Computed values

Within r²SCAN, a neutral Al vacancy in In3Al2N5 (I-4m2) (50-atom cell) is found to have a total spin moment per cell of 3 Bohr magnetons and a maximum spin magnetic moment on a single atom of 0.517 Bohr magnetons.

A neutral vacant hafnium site (VHf) (next to 4 S and 2 Se) in a sheet of ordered HfS₁.₆Se₀.₄ (30-atom cell) was studied in r²SCAN (remark: doubtful: the moment doesn't fit the electron count, so bands are partly filled on this k-mesh), where its total spin moment per cell equals 0.669 Bohr magnetons and its maximum spin magnetic moment on a single atom equals 0.397 Bohr magnetons.

Within r²SCAN, a neutral Al vacancy in AlB3N4 (P-43m) (64-atom cell) is found to have a total spin moment per cell of 3 Bohr magnetons.

Scandium substituting for tantalum (ScTa) in M-YTaO₄ (1 in 4) was studied in r²SCAN, where its total spin moment per cell equals 2 Bohr magnetons and its maximum spin magnetic moment on a single atom equals 0.623 Bohr magnetons.

Within HSE06, phosphorus substituting for oxygen (PO) (4-fold site) in trigonal Cr1 O8 Rb1 S2 (P-3) (1 in 24) (remark: doubtful: the run may have ended in a false, metastable or unconverged electronic or spin state) is found to have a total spin moment per cell of 10 Bohr magnetons.

Within r2SCAN+D3(BJ), chlorine substituting for sulfur (ClS) (site 3 of 3) in trigonal Pt1 S3 Se1 Zr1 (P3m1) (1 in 12) (remark: doubtful) is found to have a total spin moment per cell of 0.331 Bohr magnetons and a maximum spin magnetic moment on a single atom of 0.057 Bohr magnetons.

A neutral H interstitial in PbTi2SnO6 (Amm2) (30-atom cell) was studied in DD-r2SCANH (remark: doubtful), where its total spin moment per cell equals 1 Bohr magnetons.

Within mTASK, a neutral vacant antimony site (VSb) in rhombohedral Ba3 Na1 O6 Sb1 (R-3c) (44-atom cell) is found to have a total spin moment per cell of 5 Bohr magnetons and a maximum spin magnetic moment on a single atom of 0.697 Bohr magnetons.

Within HSE06, aluminum substituting for germanium (AlGe) (next to 1 S) in orthorhombic ordered GeS₀.₅Te₀.₅ (Pmc2₁) (1 in 16) (remark: doubtful) is found to have a total spin moment per cell of 0.500 Bohr magnetons and a maximum spin magnetic moment on a single atom of 0.049 Bohr magnetons.

Within r2SCAN+rVV10, sodium substituting for nickel (NaNi) in O1-NiO₂ (1 in 9) is found to have a total spin moment per cell of 3 Bohr magnetons and a maximum spin magnetic moment on a single atom of 0.405 Bohr magnetons.

Gold substituting for cadmium (AuCd) in tetragonal ordered Cd₀.₅Hg₀.₅Te (I-42d) (1 in 8) was studied in r2SCAN+rVV10 (remark: doubtful), where its total spin moment per cell equals 0.250 Bohr magnetons and its maximum spin magnetic moment on a single atom equals 0.038 Bohr magnetons.

Cadmium substituting for silicon (CdSi) (site 1 of 8) in 24R-SiC (R3m) (4.17% Cd) was studied in r²SCAN, where its total spin moment per cell equals 2 Bohr magnetons and its maximum spin magnetic moment on a single atom equals 0.316 Bohr magnetons.

A neutral vacant arsenic site (VAs) (site 1 of 2) in trigonal As5 Ga6 P1 (P31m) (36-atom cell) was studied in HSE06, where its total spin moment per cell equals 1 Bohr magnetons and its maximum spin magnetic moment on a single atom equals 0.064 Bohr magnetons.

Within vdW-DF2, nickel substituting for cobalt (NiCo) (site 1 of 2) in monoclinic C2 Co3 O10 Se2 (C2/m) (1 in 6) (remark: doubtful: the moment doesn't fit the electron count, so bands are partly filled on this k-mesh) is found to have a total spin moment per cell of 15.54 Bohr magnetons and a maximum spin magnetic moment on a single atom of 2.588 Bohr magnetons.

Nickel substituting for copper (NiCu) in tetragonal Cu1 O1 P1 U1 (P4/nmm) (1 in 8) was studied in HISS, where its total spin moment per cell equals 15.95 Bohr magnetons and its maximum spin magnetic moment on a single atom equals 1.704 Bohr magnetons.

Vanadium substituting for manganese (next to 4 Co and 4 Mn) in cubic Al1 Co1 Mn2 (F-43m) (1 in 16) was studied in r2SCAN+rVV10 (remark: doubtful), where its total spin moment per cell equals 62 Bohr magnetons and its maximum spin magnetic moment on a single atom equals 3.760 Bohr magnetons.

A neutral vacant magnesium site (VMg) (site 2 of 2) in tetragonal Cd1 Mg2 O4 Zn1 (P4/mmm) (32-atom cell) was studied in r²SCAN (remark: doubtful: the moment doesn't fit the electron count, so bands are partly filled on this k-mesh), where its total spin moment per cell equals 1 Bohr magnetons and its maximum spin magnetic moment on a single atom equals 0.099 Bohr magnetons.

Within TASK, a neutral H interstitial in LiH2SeI (Pmma) (40-atom cell) is found to have a total spin moment per cell of 1.001 Bohr magnetons and a maximum spin magnetic moment on a single atom of 0.439 Bohr magnetons.

Manganese substituting for titanium (MnTi) in beta-Al₂TiO₅ (1 in 6) was studied in r2SCAN+rVV10, where its total spin moment per cell equals 3 Bohr magnetons and its maximum spin magnetic moment on a single atom equals 2.550 Bohr magnetons.

Niobium substituting for copper (NbCu) (site 1 of 2) in kesterite Cu₂ZnSnSe₄ (I-4) (1 in 10) was studied in r2SCAN+D3(BJ)-ATM (remark: doubtful: the moment doesn't fit the electron count, so bands are partly filled on this k-mesh), where its total spin moment per cell equals 0.963 Bohr magnetons and its maximum spin magnetic moment on a single atom equals 0.814 Bohr magnetons.

Within PBEsol, silver substituting for lead (AgPb) in orthorhombic I4 Na2 Pb1 (Cmmm) (1 in 4) is found to have a total spin moment per cell of 1 Bohr magnetons and a maximum spin magnetic moment on a single atom of 0.198 Bohr magnetons.

A neutral vacant phosphorus site (VP) (site 6 of 6) in trigonal Al3 B2 In1 P6 (P3m1) (36-atom cell) was studied in PBEsol, where its total spin moment per cell equals 1.001 Bohr magnetons and its maximum spin magnetic moment on a single atom equals 0.110 Bohr magnetons.

Tin substituting for indium (SnIn) in tetragonal As1 In4 P1 Sb2 (I-42m) (1 in 16) was studied in HSE06 (remark: doubtful), where its total spin moment per cell equals 0.250 Bohr magnetons and its maximum spin magnetic moment on a single atom equals 0.041 Bohr magnetons.

Within DSH, tin substituting for arsenic (SnAs) in monoclinic Al2 As1 In2 P3 (Cm) (1 in 4) (remark: doubtful) is found to have a total spin moment per cell of 0.250 Bohr magnetons and a maximum spin magnetic moment on a single atom of 0.042 Bohr magnetons.